Ca2InPt2 (C2/c, monoclinic), (100) slab, 9.7 Å film by BEEF-vdW (remark: doubtful: it includes the strain energy of another functional's geometry) → E_surf 0.92 J m-2
YNi4Ga2Al (R-3m), (10-10) surface, 5.8 Å film by PBEsol → E_surf 1.85 J m-2
FeCoNi2 (P-3m1), (10-10) surface, 4.3 Å film by HISS (remark: doubtful: it includes the strain energy of another functional's geometry) → E_surf 1.33 J m-2
Ti3MoC4 (C2/m), (010) surface, 4.6 Å film by r2SCAN → E_surf 3.64 J m-2
cubic FeGaMn2, (110) slab, 6.0 Å film by r2SCAN (remark: doubtful: it includes the strain energy of another functional's geometry) → E_surf 1.77 J m-2
ThSe (thorium monoselenide) (Pm-3m, cubic), (110) slab, 10.2 Å film by PBEsol → E_surf 1.17 J m-2
RuFeAl2 (Fm-3m), (110) surface, 4.1 Å film by r2SCAN (remark: doubtful: it includes the strain energy of another functional's geometry) → E_surf 1.87 J m-2
BiKO2 (C2/c, monoclinic), (100) slab, 6.4 Å film by LDA → E_surf 0.70 J m-2
CsRbPb2Bi2 (Imm2), (010) surface, 7.0 Å film by N12 (remark: doubtful: it includes the strain energy of another functional's geometry) → E_surf 0.12 J m-2
CoCu (R-3m, rhombohedral), (10-11) slab, 6.4 Å film by r2SCAN → E_surf 2.19 J m-2
Au4Rh (I4/m, tetragonal), (100) slab, 9.5 Å film by PBEsol → E_surf 1.70 J m-2
Co3Ni (R-3m), (11-20) surface, 4.9 Å film by r2SCAN → E_surf 2.57 J m-2